Simulation summary

r²SCAN+rVV10 gives C1 Cr1 Sr1 [No. 129] a Cr quadrupolar coupling constant C$_{Q}$ (absolute value) of 32.6 MHz, a maximum chromium nuclear quadrupole resonance (NQR) frequency of 16.3 MHz, a principal component of the electric field gradient at the carbon site of 2.11 ×10²¹ V/m² and a carbon electric field gradient (EFG) asymmetry parameter of 0.00.
r²SCAN+SOC gives TlSrF5 [C2/c] a spin-splitting energy ΔE (VB) of 0.00 meV, a linear spin-splitting coefficient for holes of 0.00 eV Å, a conduction-band spin splitting of 0.00 meV and a coefficient α of the linear-in-k spin splitting in the conduction band of 0.00 eV Å.